* Cl in place of one Ni atom 1.4 Å below the Al-terminated NiAl(100) surface: RPBE on rescaled rev-vdW-DF2 geometries (remark: the same calculation in rev-vdW-DF2 missed its lab check on pure metals; metastable, as the impurity lies over 1 eV lower away from the site) E$_{segr}$ from a like site at 4.3 Å depth to this site (negative if exothermic) -0.35 eV
* Ru in P63/mmc, Ir on Ru's site at the coherent twin boundary on (10-11): RPBE on r²SCAN geometries (remark: not checked against measurements) ΔE$_{seg}$ (smaller-volume site in the fault plane, negative = segregation favored) -0.005 eV, E$_{seg}$ at the most stable site near the fault, negative for binding -0.003 eV
* SiC in P6$_{3}$mc, hexagonal, one P atom replacing one C atom at the (0001)-plane stacking fault SF(4,1), 4H polytype, Zhdanov stacking sequence running towards the silicon face, in the +1 charge state: HSE06 on r²SCAN geometries (VASP) (remark: not checked against measurements; uncertain by about 0.005 eV from the potential step across the fault) energy change on moving the guest from a bulk cubic site on its lower-energy side of the polar fault to the site nearest the fault plane (negative if bound) 0.101 eV, energy change on moving the guest from a bulk cubic site on its lower-energy side of the polar fault to the lowest-energy site near the fault (negative if bound) 0.003 eV
* P_Si in δ-Ni$_{2}$Si(100) (Ni termination, depth 3.1 Å), crystal axes b, a, c in order of increasing length: BEEF-vdW on rescaled rev-vdW-DF2 geometries (remark: the same calculation in rev-vdW-DF2 missed its lab check on pure metals) E$_{segr}$ from a like site at 3.5 Å depth to this site (negative if exothermic) -0.06 eV
* GaN (gallium nitride) in P6$_{3}$mc, hexagonal, Sn_Ga at the (0001) I1 stacking fault, charge state +1: HSE06 on r²SCAN geometries (remark: not checked against measurements) dopant segregation energy at the site closest to the fault plane, taken from the side of the polar fault with the lower dopant energy, negative values meaning segregation is favored 0.008 eV, minimum segregation energy over sites near the planar fault, for the side of the polar fault on which the defect has the lower energy, negative if bound to the fault -0.004 eV
* AlN (aluminum nitride) in P6$_{3}$mc, hexagonal, Li_i at the (10-10) IDB*, charge state +1: PBEsol on r²SCAN geometries (remark: not checked against measurements) E$_{seg}$ at the most favorable fault site, negative for attraction to the fault -0.457 eV
* substitutional B at the Mo site 2.3 Å below the Mo/Si-terminated (110) surface of tetragonal MoSi$_{2}$, boron relaxes away from the ideal site: r²SCAN+rVV10 on rescaled rev-vdW-DF2 geometries (remark: the same calculation in rev-vdW-DF2 missed its lab check on pure metals; metastable, as the impurity lies lower away from the site; reference state: metastable, as the impurity lies lower away from the site) E$_{segr}$ from a like site at 4.6 Å depth to this site (negative if exothermic) -0.96 eV
* Mo in Im-3m, cubic, interstitial carbon at a coherent (112) twin boundary: PBEsol on r²SCAN geometries (remark: not checked against measurements; may not be converged with the cell's size) E$_{seg}$ at the most favorable fault site, negative for attraction to the fault -1.298 eV